According to ωB97M-V/SMD//B3LYP-D4 with no outer waters, Ni(NH2OH)3(H2O)3²⁺ (aq) (octahedral, triplet, ligand bound by 3 amine N, protonated at O on N ×3; ligand, in any protonation state: hydroxylamine) has an IAO partial charge of Ni of 1.35 e, an average net charge per NH2OH ligand from IAO population analysis of 0.14 e, a mean q_IAO per H₂O ligand of 0.08 e, a max q_IAO(H) of 0.432 e and a Ni spin population of 1.72.

According to ωB97M-V/SMD//B3LYP-D4 with no outer waters, Ni(C5H5N)(H2O)5²⁺ (aq) (octahedral, triplet, ligand bound by 1 ring N; ligand, in any protonation state: pyridine) has an IAO partial charge of Ni of 1.39 e, an intrinsic atomic orbital charge on the pyridine ligand of 0.14 e, a mean q_IAO per H₂O ligand of 0.09 e, a max q_IAO(H) of 0.435 e and a Ni spin population of 1.77.

According to ωB97M-V/SMD//B3LYP-D4 with no outer waters, [Ni(OH)2(H2O)4]⁺ dissolved in water (octahedral, doublet) has an IAO partial charge of Ni of 1.54 e, a mean q_IAO per H₂O ligand of 0.12 e, an IAO group charge averaged over the hydroxide ligands of -0.51 e, a max q_IAO(H) of 0.443 e and a Ni spin population of 1.11.

According to ωB97M-V/SMD//B3LYP-D4 with no outer waters, Ni(C3H2O4)(OH)(H2O)3⁻ (aq) (octahedral, triplet, ligand bound by 2 carboxyl O; ligand, in any protonation state: malonate) has an IAO partial charge of Ni of 1.37 e, an intrinsic atomic orbital charge on the malonate ligand of -1.75 e, a sum of IAO atomic charges over the OH ligand of -0.76 e, a mean q_IAO per H₂O ligand of 0.05 e, a max q_IAO(H) of 0.428 e and a Ni spin population of 1.77.

According to ωB97M-V/SMD//B3LYP-D4 with no outer waters, aqueous [NiCl3(OH)(H2O)]²⁻ (distorted trigonal bipyramidal, triplet) (remark: a species may have a lower form) has an IAO partial charge of Ni of 1.27 e, an average IAO charge per Cl ligand of -0.82 e, an IAO fragment charge of coordinated H2O of 0.00 e, a sum of IAO atomic charges over the OH ligand of -0.82 e, a max q_IAO(H) of 0.405 e and a Ni spin population of 1.75.

At the ωB97M-V/SMD//B3LYP-D4 with no outer waters level, aqueous [Ni(C2H6O7P2)(H2O)4] (octahedral, triplet, ligand bound by 2 phosphoryl O, protonated at alcohol O and phosphoryl O ×2; ligand, in any protonation state: 1-hydroxyethane-1,1-diphosphonate) shows an IAO partial charge of Ni of 1.39 e, an intrinsic atomic orbital charge on the 1-hydroxyethane-1,1-diphosphonate ligand of -1.60 e, a mean q_IAO per H₂O ligand of 0.05 e, a max q_IAO(H) of 0.435 e and a Ni spin population of 1.78.

At the ωB97M-V/SMD//B3LYP-D4 with no outer waters level, Ni(C3H4N2)(H2O)5²⁺ (aq) (octahedral, triplet, ligand bound by 1 ring N, protonated at ring N; ligand, in any protonation state: imidazole) shows an IAO partial charge of Ni of 1.39 e, an intrinsic atomic orbital charge on the imidazole ligand of 0.15 e, a mean q_IAO per H₂O ligand of 0.09 e, a max q_IAO(H) of 0.434 e and a Ni spin population of 1.77.

According to ωB97M-V/SMD//B3LYP-D4 with no outer waters, Ni(C3H2O4)2(H2O)2²⁻ (aq) (octahedral, triplet, ligand bound by 4 carboxyl O; ligand, in any protonation state: malonate) has an IAO partial charge of Ni of 1.37 e, a mean intrinsic atomic orbital charge per malonate ligand of -1.76 e, a mean q_IAO per H₂O ligand of 0.07 e, a max q_IAO(H) of 0.427 e and a Ni spin population of 1.76.

According to ωB97M-V/SMD//B3LYP-D4 with no outer waters, [Ni(C6H8N3O2)(H2O)3]⁺ dissolved in water (octahedral, triplet, ligand bound by 1 amine N, 1 carboxyl O and 1 ring N, protonated at ring N; ligand, in any protonation state: L-histidinate) has an IAO partial charge of Ni of 1.35 e, an intrinsic atomic orbital charge on the L-histidinate ligand of -0.60 e, a mean q_IAO per H₂O ligand of 0.08 e, a max q_IAO(H) of 0.431 e and a Ni spin population of 1.74.

According to ωB97M-V/SMD//B3LYP-D4 with no outer waters, the neutral complex [Ni(S2O3)(H2O)5] in water (octahedral, triplet, ligand bound by 1 S; ligand, in any protonation state: thiosulfate) has an IAO partial charge of Ni of 1.33 e, an IAO charge on the S2O3 ligand of -1.61 e, a mean q_IAO per H₂O ligand of 0.06 e, a max q_IAO(H) of 0.433 e and a Ni spin population of 1.75.

According to ωB97M-V/SMD//B3LYP-D4 with no outer waters, the neutral complex [Ni(C2H4NO2)2(H2O)2] in water (octahedral, triplet, ligand bound by 2 amine N and 2 carboxyl O; ligand, in any protonation state: glycinate) has an IAO partial charge of Ni of 1.34 e, a mean intrinsic atomic orbital charge per glycinate ligand of -0.75 e, a mean q_IAO per H₂O ligand of 0.08 e, a max q_IAO(H) of 0.429 e and a Ni spin population of 1.74.

According to ωB97M-V/SMD//B3LYP-D4 with no outer waters, Ni(C2H4O7P2)(H2O)4²⁻ (aq) (octahedral, triplet, ligand bound by 2 phosphoryl O, protonated at alcohol O; ligand, in any protonation state: 1-hydroxyethane-1,1-diphosphonate) has an IAO partial charge of Ni of 1.38 e, an intrinsic atomic orbital charge on the 1-hydroxyethane-1,1-diphosphonate ligand of -3.46 e, a mean q_IAO per H₂O ligand of 0.02 e, a max q_IAO(H) of 0.429 e and a Ni spin population of 1.77.